{"compound": "chlorinated m-HfO2(-111) with 9.2 Cl/nm²", "system": "reaction Hf(hfac)3* + Cl* + Hhfac(g) → Hf(hfac)4* + HCl(g) at a top Hf atom (originally bonded to 4 O and 3 Cl), 1.31 nm² supercell", "method": "r²SCAN+rVV10", "remark": "not checked against measurements; a state may be metastable; crowded by its periodic images; includes the strain of a crowded layer; may include a rearrangement of the surface", "energy change on ligand uptake [eV]": -0.18}
{"compound": "fluorinated α-Al2O3(0001), θ(F) = 10.2 nm⁻²", "system": "reaction Al* + F* + SiBr4(g) → AlBr* + SiFBr3(g) at a top Al atom (originally bonded to 3 F and 3 O), with surface reconstruction, 1.37 nm² surface cell", "method": "HSE06-D3(BJ)//r²SCAN+rVV10", "remark": "not checked against measurements; the starting site has a lower form; the surface has many rebuilt forms, and lower ones may exist", "energy change on ligand uptake [eV]": -0.35}